| Compound | Space group | Case | Method | Remark | Result |
|---|---|---|---|---|---|
| La2InGa | P4/mmm, no. 123 | Cu_Ga defect, 1-in-8 replacement | r²SCAN+SOC | - | mean density of states in a window of roughly ±0.4 eV centred on E_F 0.643 states/eV per atom |
| Pd5Cu4 | I4/mmm, no. 139 | neutral Cu_Pd defect (next to 6 Cu and 6 Pd), 27-atom supercell | r²SCAN+D3(BJ)-ATM | - | mean density of states in a window of roughly ±0.4 eV centred on E_F 0.778 states/eV per atom |
| NiCu5Al6 | Cmmm, no. 65 | - | N12 | - | mean density of states in a window of roughly ±0.4 eV centred on E_F 0.210 states/eV per atom |
| Sr4Sb3 | I-43d | - | rMS-RPBEl | - | mean density of states in a window of roughly ±0.4 eV centred on E_F 0.779 states/eV per atom |
| Heusler TaCo2Al | - | W_Al defect, 1-in-8 replacement | LDA (VWN) | - | mean density of states in a window of roughly ±0.4 eV centred on E_F 0.802 states/eV per atom; spin polarisation in the vicinity of the Fermi level -9.60 %; net spin magnetic moment per cell 16.07 μ_B; largest local spin magnetic moment μ_spin 1.057 μ_B |
| Zr3Ti3Ge2P | P-62m, no. 189 | neutral Va_Ti defect, 27-atom supercell | PBEsol | - | mean density of states in a window of roughly ±0.4 eV centred on E_F 0.732 states/eV per atom |
| Hf4SeS | P-6m2, no. 187 | neutral O_i defect, 24-atom supercell | MVS | - | mean density of states in a window of roughly ±0.4 eV centred on E_F 0.393 states/eV per atom |
| Ni9In2Sn | P4/mmm, no. 123 | - | r2SCAN | doubtful: two programs disagree under PBEsol | mean density of states in a window of roughly ±0.4 eV centred on E_F 0.714 states/eV per atom |